C11H17N3O3 (space group Pc) was studied in r2SCAN+rVV10, where its hydrostatic pressure coefficient of the energy gap equals -75.3 meV/GPa, its theoretical volumetric deformation potential of the energy gap equals 1.06 eV, its theoretical direct-gap volume deformation potential aV equals 0.97 eV and its bulk modulus equals 14.0 GPa.
Ag3Sc3ZrS8 (space group R-3m) was studied in r²SCAN, where its hydrostatic pressure coefficient of the energy gap equals -42.5 meV/GPa, its theoretical volumetric deformation potential of the energy gap equals 2.72 eV, its theoretical direct-gap volume deformation potential aV equals 2.50 eV and its bulk modulus equals 64.1 GPa.
Within r2SCAN+U, Ba3Mn2RuO9 (space group R3m) is found to have a hydrostatic pressure coefficient of the energy gap of -3.8 meV/GPa, a theoretical volumetric deformation potential of the energy gap of 0.43 eV, a theoretical direct-gap volume deformation potential aV of 0.53 eV, a slope of ln(magnetic moment) vs. ln(volume) of 0.49 and a bulk modulus of 115 GPa.
CsNdCdTe3 (space group Cmcm) was studied in r2SCAN+rVV10 (remark: 4f levels left out), where its hydrostatic pressure coefficient of the energy gap equals -112 meV/GPa, its theoretical volumetric deformation potential of the energy gap equals 2.16 eV, its theoretical direct-gap volume deformation potential aV equals 1.00 eV and its bulk modulus equals 19.4 GPa.
Within r2SCAN+U, RbFeCr2O8 (space group Pnma) is found to have a hydrostatic pressure coefficient of the energy gap of 2.2 meV/GPa, a theoretical volumetric deformation potential of the energy gap of -0.07 eV, a theoretical direct-gap volume deformation potential aV of 0.27 eV, a slope of ln(magnetic moment) vs. ln(volume) of 0.02 and a bulk modulus of 30.6 GPa.
AgPS2 (space group C2/c) was studied in r²SCAN, where its hydrostatic pressure coefficient of the energy gap equals -124 meV/GPa, its theoretical volumetric deformation potential of the energy gap equals 2.42 eV, its theoretical direct-gap volume deformation potential aV equals 1.07 eV and its bulk modulus equals 19.4 GPa.
t-tellurium was studied in r2SCAN+rVV10, where its hydrostatic pressure coefficient of the energy gap equals -153 meV/GPa, its theoretical volumetric deformation potential of the energy gap equals 3.12 eV, its theoretical direct-gap volume deformation potential aV equals 3.21 eV and its bulk modulus equals 20.4 GPa. Measurements on it find a pressure slope of the gap of -201 meV/GPa (direct, from exponential fit to pressure dependence, photoconductivity) and a bulk modulus of 23 GPa (298 K, isothermal).
neltnerite (CaMn6SiO12) was studied in r2SCAN+U, where its hydrostatic pressure coefficient of the energy gap equals 3.9 meV/GPa, its theoretical volumetric deformation potential of the energy gap equals -0.70 eV, its slope of ln(magnetic moment) vs. ln(volume) equals 0.22 and its bulk modulus equals 181 GPa.
Within r2SCAN+rVV10, C14H12O2Se (space group C2/c) is found to have a hydrostatic pressure coefficient of the energy gap of -102 meV/GPa, a theoretical volumetric deformation potential of the energy gap of 1.38 eV, a theoretical direct-gap volume deformation potential aV of 0.72 eV and a bulk modulus of 13.5 GPa.
Within r2SCAN+U, Sr4AlMoO8 (space group Cmmm) is found to have a hydrostatic pressure coefficient of the energy gap of -0.3 meV/GPa, a theoretical volumetric deformation potential of the energy gap of 0.05 eV, a theoretical direct-gap volume deformation potential aV of 0.06 eV, a slope of ln(magnetic moment) vs. ln(volume) of 0.17 and a bulk modulus of 138 GPa.
Cu2C5NH4SBr (space group Pc) was studied in r²SCAN, where its hydrostatic pressure coefficient of the energy gap equals 44.8 meV/GPa, its theoretical volumetric deformation potential of the energy gap equals -1.00 eV, its theoretical direct-gap volume deformation potential aV equals 0.36 eV and its bulk modulus equals 22.3 GPa.
Within r²SCAN, CaBiO(PO4) (space group P-1) is found to have a hydrostatic pressure coefficient of the energy gap of 10.3 meV/GPa, a theoretical volumetric deformation potential of the energy gap of -0.55 eV, a theoretical direct-gap volume deformation potential aV of -0.17 eV and a bulk modulus of 53.0 GPa.
hexagonal Tb(OH)3 (space group P63/m) was studied in r²SCAN (remark: 4f levels left out), where its hydrostatic pressure coefficient of the energy gap equals 33.1 meV/GPa, its theoretical volumetric deformation potential of the energy gap equals -2.72 eV, its theoretical direct-gap volume deformation potential aV equals -2.72 eV and its bulk modulus equals 82.0 GPa.
K4Na2Si6O15 (space group C2/c) was studied in r²SCAN, where its hydrostatic pressure coefficient of the energy gap equals 92.5 meV/GPa, its theoretical volumetric deformation potential of the energy gap equals -3.99 eV, its theoretical direct-gap volume deformation potential aV equals -4.19 eV and its bulk modulus equals 43.2 GPa.
NH4PbI3 (space group Pnma) was studied in r2SCAN+rVV10, where its hydrostatic pressure coefficient of the energy gap equals -73.8 meV/GPa, its theoretical volumetric deformation potential of the energy gap equals 1.16 eV, its theoretical direct-gap volume deformation potential aV equals 0.58 eV and its bulk modulus equals 15.7 GPa.
Nb2MoO6 (space group P2/c) was studied in r2SCAN+U, where its hydrostatic pressure coefficient of the energy gap equals -5.0 meV/GPa, its theoretical volumetric deformation potential of the energy gap equals 0.90 eV, its theoretical direct-gap volume deformation potential aV equals 1.84 eV, its slope of ln(magnetic moment) vs. ln(volume) equals 0.18 and its bulk modulus equals 178 GPa.
Within r²SCAN, β-barium pentafluoroaluminate is found to have a hydrostatic pressure coefficient of the energy gap of 144 meV/GPa, a theoretical volumetric deformation potential of the energy gap of -7.44 eV, a theoretical direct-gap volume deformation potential aV of -7.44 eV and a bulk modulus of 51.8 GPa.
Within r²SCAN, ζ-vanadium pentoxide is found to have a hydrostatic pressure coefficient of the energy gap of -48.2 meV/GPa, a theoretical volumetric deformation potential of the energy gap of 2.37 eV, a theoretical direct-gap volume deformation potential aV of 1.85 eV and a bulk modulus of 49.1 GPa. Experimentally, V2O5 (Pmmn) has a bulk modulus of 50 GPa.
Within r²SCAN, calcium hydroxide-II is found to have a hydrostatic pressure coefficient of the energy gap of 83.8 meV/GPa, a theoretical volumetric deformation potential of the energy gap of -4.49 eV, a theoretical direct-gap volume deformation potential aV of -4.49 eV and a bulk modulus of 53.6 GPa. In experiments on Ca(OH)2 (P-3m1), the bulk modulus is 33 GPa.
Ag(C8H6ON4S)(PF6) (space group Cm) was studied in r2SCAN+rVV10, where its hydrostatic pressure coefficient of the energy gap equals -44.9 meV/GPa, its theoretical volumetric deformation potential of the energy gap equals 0.97 eV, its theoretical direct-gap volume deformation potential aV equals 0.97 eV and its bulk modulus equals 21.6 GPa.
BaYCuCoO5 (space group P4mm) was studied in r2SCAN+U, where its hydrostatic pressure coefficient of the energy gap equals 1.8 meV/GPa, its theoretical volumetric deformation potential of the energy gap equals -0.20 eV, its slope of ln(magnetic moment) vs. ln(volume) equals 0.18 and its bulk modulus equals 111 GPa.
Within r²SCAN, LaOS (space group I4/mmm) is found to have a hydrostatic pressure coefficient of the energy gap of 23.9 meV/GPa, a theoretical volumetric deformation potential of the energy gap of -1.78 eV, a theoretical direct-gap volume deformation potential aV of -1.78 eV and a bulk modulus of 74.5 GPa.
Within r²SCAN, SrGe(AsO4)2 (space group C2/m) is found to have a hydrostatic pressure coefficient of the energy gap of 56.0 meV/GPa, a theoretical volumetric deformation potential of the energy gap of -3.61 eV, a theoretical direct-gap volume deformation potential aV of -2.63 eV and a bulk modulus of 64.4 GPa.
Sb2OTe2 (space group C2/m) was studied in r2SCAN+rVV10, where its hydrostatic pressure coefficient of the energy gap equals -108 meV/GPa, its theoretical volumetric deformation potential of the energy gap equals 2.65 eV, its theoretical direct-gap volume deformation potential aV equals 2.91 eV and its bulk modulus equals 24.5 GPa.